Computed values

Compound	Space group	System	Theory	Result	lab value
VO(PO4)	P4/n	temperature: 300	Boltzmann equation in PET-MAD, on a structure that the potential relaxed and DFT didn't	MLIP-BTE ⟨κ_lat⟩ at 300 K 7.86 W m⁻¹ K⁻¹; largest eigenvalue of the κl tensor at 300 K (MLIP + BTE) 10.57 W m⁻¹ K⁻¹; lowest principal lattice thermal conductivity (LTC) at 300 K from a phonon BTE calculation with a machine learning potential (MLP) 2.44 W m⁻¹ K⁻¹; ratio of maximum to minimum directional lattice thermal conductivity at 300 K from the Boltzmann transport equation with a machine learning interatomic potential 4.32; κL,avg (300 K, isotopically pure, BTE, MLIP) 7.87 W m⁻¹ K⁻¹; avg. phonon linewidth/frequency (300 K, BTE, ML potential) 1.7 %	-
Sr4Re7O28Cl	P1	no spin	DFT-r2SCAN	computed bandgap energy 3.1 eV	-
ZnPt(CN)4 (zinc platinocyanide)	P-42m	-	DD-r2SCANH with spin-orbit coupling	computed bandgap energy 4.5 eV	-
BaCdBiAs	I4/mmm	-	r2SCAN+rVV10	flat-surface absorptance averaged over the solar spectrum 52 %; localized surface plasmon resonance quality factor −ε1/ε2 at 555 nm 0.00; optical reflectance for 555 nm light 28 %; light transmittance τv of a layer of thickness 10 nm under daylight illumination 51 %; reflectance difference between polarizations at 555 nm 11 points; intermediate principal plasma energy normalized to the largest 1	-
BaHg2O2	C2/m	-	DFT-r2SCAN	E_f -1.4 eV/atom	-
KW2O6	Fm-3m	-	r2SCAN, Reuss's bound at 300 K	bulk modulus (Reuss bound) at 300 K calculated with r²SCAN 234 GPa	-
NaInBr2	P4/mmm	-	DFT-HSE06	computed bandgap energy 1.3 eV	-
beta-arsenic(III) telluride	-	temperature: 600, doping: 20	DFT-r2SCAN	two-signed Seebeck coefficient at 600 K 20 uV/K	-
NbTeI	R3m	-	r2SCAN+rVV10 with independent particles and G0W0's gap, at 1064 nm	birefringence Δn at 1064 nm for a photon energy below the direct gap 1.136; real part of the refractive index at 1064 nm (provided the direct gap exceeds the photon energy) 4.01	-
ZnSe6	C2	-	r2SCAN+rVV10	E_f -0.2 eV/atom	-
NbZn2Al	P4/mmm	-	DFT-r2SCAN	width of the photon-energy range with indefinite permittivity 0.00 eV; CIELAB chroma 2; CIELAB L* 73; CIELAB a* -2; b* (yellowness/blueness) 0.00; smallest principal plasma frequency ħω_p 4.80 eV	-
Ca(N3)2 (calcium diazide)	C2/m	-	DFT-HSE06	computed bandgap energy 5.2 eV	-
Y8O8TeS3	P-3m1	temperature: 300	Boltzmann equation in PET-MAD, on a structure that the potential relaxed and DFT didn't	MLIP-BTE ⟨κ_lat⟩ at 300 K 9.76 W m⁻¹ K⁻¹; largest eigenvalue of the κl tensor at 300 K (MLIP + BTE) 11.79 W m⁻¹ K⁻¹; lowest principal lattice thermal conductivity (LTC) at 300 K from a phonon BTE calculation with a machine learning potential (MLP) 5.69 W m⁻¹ K⁻¹; ratio of maximum to minimum directional lattice thermal conductivity at 300 K from the Boltzmann transport equation with a machine learning interatomic potential 2.07; κL,avg (300 K, isotopically pure, BTE, MLIP) 9.90 W m⁻¹ K⁻¹; avg. phonon linewidth/frequency (300 K, BTE, ML potential) 1.2 %	-
BeAlB2	Cmcm	-	r2SCAN+rVV10	E_f 0.0 eV/atom	-
NaBiTi2O6 (NBT)	P1	-	DFT-r2SCAN	ρ 5.82 g/cm^3; atomisation energy per atom 5.62 eV/atom	Na0.5Bi0.5TiO3 (alloy, rhombohedral perovskite, R3c): density = 6.01 g/cm³ (ceramic, X-ray density, powder XRD Rietveld)
Be(NO3)2	I-42d	-	optB86b-vdW	net spin moment 0.0 μB/atom	-